r2SCAN+DMFT at 600 K, paramagnetic run on MgTi4N5 (Immm) finished: effective mass enhancement from dynamical mean-field theory = 1.17, Sommerfeld constant per formula unit calculated within DMFT = 8.0 mJ/(mol K²), DMFT instantaneous local magnetic moment = 1.395 μB, DMFT persistent local moment = 0.08 μB, DMFT bandgap Eg in the PM phase = 0.0 eV
derived from VASP (r2SCAN) and from the RPA on formation and cohesion (on r2SCAN's orbitals) run on CsHg8 (I4/mmm) finished: absolute deviation of the functional's formation energy E_f from the RPA value = 0.024 eV atom⁻¹
HSE06 run on MgZn2Se3 (Cmc21) finished: magnetization M = 0.00 μ_B/atom
r2SCAN+rVV10 run on Rb2Te2 (P-62m), (11-22) surface plane finished: surface energy γ = 0.29 J/m2
r²SCAN run on strontium selenate (I41/a), (001) surface plane finished: surface energy γ = 0.48 J/m2
r²SCAN run on SrZrSi2O7 (P21/c) finished: ρ = 3.91 g/cm3, decomposition energy (negative if stable) = 9 meV per atom, crystal binding energy relative to isolated atoms = 6.68 eV atom⁻¹
r2SCAN+U run on Ge2V2O7 (C2/c) finished: magnetization M = 0.00 μ_B/atom
HSE06 run on Ag2NiCl4 (Cmmm) finished: formation energy per atom = -0.87 eV atom⁻¹
r²SCAN run on tetragonal Nb5Ge3 finished: formation energy per atom = -0.56 eV atom⁻¹
HSE06 run on KMgP (P4/nmm) finished: calculated minimum direct band gap = 2.54 eV
a learned potential, Reuss's bound at 300 K, on a structure that the potential relaxed and DFT didn't run on Mg2GaSbN4 (Pc) finished: MLIP-predicted bulk modulus (Reuss average) at 300 K = 140.2 GPa
r2SCAN+rVV10 run on AsTe5 (Cmmm) finished: formation energy per atom = 0.08 eV atom⁻¹